Calculated properties

| Crystal | Space group | Case | Method | Remark | Result |
|---|---|---|---|---|---|
| barium monoferrite (BaFe2S4) | I4/m | - | PBEsol | - | lowest zone-centre optic mode frequency (negative when imaginary) 48.28 cm^-1 |
| TiAl3-type Pt₃Ta | - | - | WC | - | computed band-gap energy 0.00 eV |
| 1T-PtSe₂ | - | uniaxial [112̄0] strain of +1.5% | vdW-DF2 | without LO-TO splitting | highest-frequency Γ mode without LO–TO splitting 196 cm^-1 |
| ordered Hf₀.₅Zr₀.₅S₁.₅Te₀.₅ | Cm, #8 | -0.75% isotropic strain within the (100) plane | r2SCAN+SOC | - | D(E) averaged from about 0.2 eV below to about 0.2 eV above EF 0.071 states/eV per atom |
| beryllium zinc selenide (BeZnSe₂) | Pmc2₁, #26 | - | HSE06 | - | computed band-gap energy 3.49 eV |
| ordered Mg₀.₅Zn₀.₅S | I4̄2d, #122 | - | PBEsol | - | lowest zone-centre optic mode frequency (negative when imaginary) 97.03 cm^-1; relative permittivity εr (electronic contribution, averaged over directions) 5.012; isotropically averaged refractive index n(λ → ∞) 2.239; birefringence (ne − no) 0.017 |
| FeMn₂Mo₃W₃Nb₃ | Imm2, #44 | - | PBEsol+DMFT | - | largest persistent d-electron local moment in the paramagnet 0.926 μ_B; largest unscreened (instantaneous) d-shell local moment 1.977 μ_B; quasiparticle mass enhancement 1.522 |
| barium copper germanide (BaCuGe₂) | R3̄m, #166 | - | PBEsol | - | bulk modulus 62 GPa |
| B19 PtV | - | - | HSE06 | - | computed band-gap energy 0.00 eV |
| Y-Zr-Ir-Ga compound YZrIr₂Ga | F222, #22 | - | PBEsol | - | D(E) averaged from about 0.4 eV below to about 0.4 eV above EF 0.678 states/eV per atom; ω_max(Γ) of the simulation cell 267.8 cm^-1 |
| LaMnSbO6 | P312 | - | r2SCAN | - | mean atomic volume 13.2 Å^3/atom |
| Ta-V-Ni compound Ta₂VNi | P4/mmm, #123 | - | MACE-MPA-0 (machine-learned potential) | - | bulk modulus 184 GPa |